DFT results

Crystal & Symmetry & Functional & Result & observed \\
\hline
MnFeAl2 & I4/mmm & r2SCAN & crystal density 5.11 g/cm³; E$_{compound}$ − E$_{competing}$ phases -7 meV atom⁻¹; cohesive energy (E$_{coh}$) 4.06 eV atom⁻¹; D(E$_F$) 0.47 per eV per atom & - \\
MoMnCo$_2$ & P3m1 & r2SCAN & crystal density 8.92 g/cm³; E$_{compound}$ − E$_{competing}$ phases 194 meV atom⁻¹; cohesive energy (E$_{coh}$) 4.50 eV atom⁻¹; D(E$_F$) 0.91 per eV per atom & - \\
Sc$_3$AlCrN$_5$ & Cm & r2SCAN & crystal density 4.42 g/cm³; E$_{compound}$ − E$_{competing}$ phases 39 meV atom⁻¹; cohesive energy (E$_{coh}$) 6.09 eV atom⁻¹; D(E$_F$) 0.04 per eV per atom & - \\
NiFe$_2$Cl$_6$ & P2$_1$ & r²SCAN+U+rVV10 & crystal density 3.36 g/cm³; E$_{compound}$ − E$_{competing}$ phases 0 meV atom⁻¹ & - \\
CrTaN$_2$ & R3m & r2SCAN & crystal density 11.01 g/cm³; cohesive energy (E$_{coh}$) 6.32 eV atom⁻¹; D(E$_F$) 0.069 per eV per atom & - \\
pyrochlore Bi$_2$Tc$_2$O$_7$ & - & r²SCAN+rVV10 & crystal density 8.54 g/cm³; E$_{compound}$ − E$_{competing}$ phases -22 meV atom⁻¹; cohesive energy (E$_{coh}$) 5.06 eV atom⁻¹ & - \\
MgSiO$_3$ post-perovskite & Cmcm & r2SCAN & crystal density 4.10 g/cm³; E$_{compound}$ − E$_{competing}$ phases 246 meV atom⁻¹; cohesive energy (E$_{coh}$) 5.80 eV atom⁻¹ & MgSiO3 (phase not stated): density = 3.19 g/cm³ (monoclinic) \\
Cu$_2$TaO$_4$ & P2$_1$/c & r²SCAN+rVV10 & crystal density 6.58 g/cm³; E$_{compound}$ − E$_{competing}$ phases 55 meV atom⁻¹; cohesive energy (E$_{coh}$) 5.85 eV atom⁻¹ & - \\
Pt$_2$O$_3$ & P2/m & r2SCAN & crystal density 12.59 g/cm³; E$_{compound}$ − E$_{competing}$ phases 105 meV atom⁻¹; cohesive energy (E$_{coh}$) 4.46 eV atom⁻¹; D(E$_F$) 0.08 per eV per atom & - \\
Nb$_2$Fe$_3$Zn & P6$_3$/mmc & r²SCAN+rVV10 & crystal density 8.51 g/cm³; E$_{compound}$ − E$_{competing}$ phases 18 meV atom⁻¹; cohesive energy (E$_{coh}$) 5.06 eV atom⁻¹; D(E$_F$) 0.81 per eV per atom & - \\
MgScN & P3m1 & r2SCAN & crystal density 3.01 g/cm³; E$_{compound}$ − E$_{competing}$ phases 195 meV atom⁻¹; cohesive energy (E$_{coh}$) 4.77 eV atom⁻¹; D(E$_F$) 0.22 per eV per atom & - \\
InW$_3$O$_9$ & P-3m1 & r2SCAN & crystal density 7.84 g/cm³; cohesive energy (E$_{coh}$) 6.07 eV atom⁻¹; D(E$_F$) 0.328 per eV per atom & - \\